Simulation summary

1. monoclinic ZrS₃ (space group P2₁/m), -2.4% biaxial strain in the (001) plane: r²SCAN+D3(BJ) distance from Zr to its farthest first-shell neighbor 2.672 Å, strain along the (001) plane normal 1.389 %
2. triclinic ZrHfPb₂O₆ (space group P1), at 3 GPa: DFT-PBEsol distance from Zr to its farthest first-shell neighbor 2.197 Å, ΔV/V0 -2.622 %
3. Li2Ba2ZrS5 (space group C2/m), -0.5% biaxial strain in the (001) plane: DFT (r2SCAN) distance from Zr to its farthest first-shell neighbor 2.657 Å, strain along the (001) plane normal 0.462 %
4. Mg2HfZrN4 (space group P2/m), +1.2% biaxial strain in the (010) plane: DFT (r2SCAN) distance from Zr to its farthest first-shell neighbor 2.237 Å, strain along the (010) plane normal -0.416 %
5. HfZrO4 (space group Pc), -1% biaxial strain in the (001) plane: DFT (r2SCAN) distance from Zr to its farthest first-shell neighbor 2.250 Å, strain along the (001) plane normal 0.672 %
6. monoclinic Sn₂ZrS₂Se₄ (space group C2/m), at 2 GPa: r²SCAN+D3(BJ) distance from Zr to its farthest first-shell neighbor 2.719 Å, ΔV/V0 -5.749 %
7. ZrSe2I2 (space group C2/m), -1% biaxial strain in the (001) plane: r²SCAN+D3(BJ) distance from Zr to its farthest first-shell neighbor 3.047 Å, strain along the (001) plane normal 0.496 %
8. monoclinic Zr₂TiS₂Se₄ (space group C2/m), +2.25% biaxial strain in the (010) plane: rVV10 distance from Zr to its farthest first-shell neighbor 2.725 Å, strain along the (010) plane normal -0.660 %
9. monoclinic Pt₂PdZrSc₂ (space group C2/c), -1% biaxial strain in the (001) plane: DFT (r2SCAN) distance from Zr to its farthest first-shell neighbor 2.792 Å, strain along the (001) plane normal 0.908 %
10. orthorhombic CuRuZr₄ (space group Cmmm), -1% biaxial strain in the (100) plane: DFT (r2SCAN) distance from Zr to its farthest first-shell neighbor 3.271 Å, strain along the (100) plane normal 1.021 %
11. orthorhombic ZrBiCuS₄ (space group Imma): DFT (r2SCAN) distance from Zr to its farthest first-shell neighbor 2.614 Å
12. orthorhombic AuPdRhZr (space group Pmmm): DFT (r2SCAN) distance from Zr to its farthest first-shell neighbor 2.919 Å
13. SrZrAs2O8 (space group C2/m), at 12 GPa: DFT (r2SCAN) distance from Zr to its farthest first-shell neighbor 2.086 Å, ΔV/V0 -16.79 %
14. orthorhombic ZrGeO₄ (space group Cmmm), +1.5% biaxial strain in the (001) plane: DFT (r2SCAN) distance from Zr to its farthest first-shell neighbor 2.156 Å, strain along the (001) plane normal -0.937 %
15. orthorhombic Ga₃ZrHf₂ (space group Cmmm), +0.75% biaxial strain in the (001) plane: DFT (r2SCAN) distance from Zr to its farthest first-shell neighbor 3.036 Å, strain along the (001) plane normal -0.705 %
16. monoclinic Zr₂Cu (space group C2/m), at 2.5 GPa: DFT (r2SCAN) distance from Zr to its farthest first-shell neighbor 3.292 Å, ΔV/V0 -2.200 %